Computed values

diffusion of Mo along the Cu(111)–β-Si3N4(0001) coincidence boundary, 9:1 coincidence cell, rotation angle 0°, Si3N4 strained by -0.3% and -0.3% by RPBE (remark: the same calculation in r2SCAN missed its lab check; an idealized interface) -> energy difference between substitutional Mo and the most stable state of Mo there 0.00 eV, energy of the Mo–vacancy pair on the Cu lattice sites above the Mo ground-state configuration there 0.76 eV, relative energy of the Mo interstitial or interstitialcy, referenced to the most stable Mo state there 0.22 eV
molybdenum grain-boundary diffusion along the CSL Σ5 (310)[001] symmetric tilt boundary in face-centred cubic rhodium by r2SCAN meta-GGA (remark: this method missed its lab check) -> energy difference between substitutional Mo and the most stable state of Mo there 0.00 eV, relative energy of the Mo interstitial or interstitialcy, referenced to the most stable Mo state there 1.18 eV